DFT results

| crystal | space group | system | theory | result |
|---|---|---|---|---|
| BaIn4GeSi2 | P4/mmm | - | DFT (LDA) | density of states N(E) averaged over approximately EF ± 0.2 eV 0.428 states/eV per atom |
| Pt | R-3m | - | DFT-HSE06 | density of states N(E) averaged over approximately EF ± 0.2 eV 1.214 states/eV per atom; mean carrier speed at the Fermi energy 5.288 10⁵ m/s |
| Ni1 Se3 Sr1 | P6₃mc | - | DFT-PBEsol | density of states N(E) averaged over approximately EF ± 0.2 eV 0.715 states/eV per atom |
| Ir1 O6 Rb1 Sb1 | P312 | - | DFT-PBEsol | density of states N(E) averaged over approximately EF ± 0.2 eV 0.653 states/eV per atom; spin polarization near the Fermi level 35.95 %; highest spin moment of any atom 0.759 μ_B |
| Al3 Cu4 Pt1 Ru2 | P3m1 | - | BEEF-vdW | density of states N(E) averaged over approximately EF ± 0.2 eV 0.779 states/eV per atom |
| AlB2-type niobium diboride | - | (101̄0)-plane biaxial strain: +3.6%, cell clamped out of plane | DFT-r2SCAN | density of states N(E) averaged over approximately EF ± 0.2 eV 0.379 states/eV per atom; mean carrier speed at the Fermi energy 7.690 10⁵ m/s; E(ε) − E(0) 48.60 meV atom⁻¹; average in-plane normal stress (+ tensile, − compressive) 21.67 GPa |
| Cu2Si2PBi3 | C2 | - | SOGGA | density of states N(E) averaged over approximately EF ± 0.2 eV 0.209 states/eV per atom |
| Al1 Mo4 Ti1 | C2/m | -1.5% [001] uniaxial strain | BEEF-vdW | density of states N(E) averaged over approximately EF ± 0.2 eV 0.817 states/eV per atom |
| Rh3 Ta1 | I4/mmm | - | vdW-DF-cx | density of states N(E) averaged over approximately EF ± 0.2 eV 0.724 states/eV per atom |
| Ca1 Ir1 Mg2 | Cmcm | (001) biaxial strain, ε = -1% | SCAN+rVV10 | density of states N(E) averaged over approximately EF ± 0.2 eV 0.391 states/eV per atom |
| Fe1 Rh4 | R3̄m | pressure: 12 GPa | TASK | density of states N(E) averaged over approximately EF ± 0.2 eV 1.099 states/eV per atom |
| Cu2 Hg1 S2 Se1 Sn1 Te1 | Cm | - | PBEsol+D3(BJ) | density of states N(E) averaged over approximately EF ± 0.2 eV 0.077 states/eV per atom |